First-principles data

Crystal & Symmetry & System & Theory & Remark & Result \\
\hline
polar orthorhombic hafnium dioxide & Pca2$_1$, #29 & F-on-O substitution adjacent to a Ti-on-Hf substitution, charge 0, spin 1/2, on the O site with 3 Hf at a mean 2.10 Å, about C1 symmetry, nucleus: F with 1 Ti at 2.15 Å and 2 Hf at 2.26 to 2.27 Å, part of the defect, 2.15 Å from the atom with the most spin & r²SCAN on HSE06 geometries & the electron may be partly the host's own & net spin on the atom (in its Voronoi cell) 0.016 electrons \\
Zn$_3$MgSe$_4$ & P$\bar{4}$3m, #215 & Y-on-Zn substitution, an ordered alloy, in the growth that favours it most, with chemical potentials relative to the elements of -2.95 eV for Y and 0 eV for Zn & r²SCAN with HSE06 band edges + a hydrogenic model with r²SCAN's band mass & not checked against measurements & formation energy with Fermi level at valence band top (charge 0) 2.15 eV \\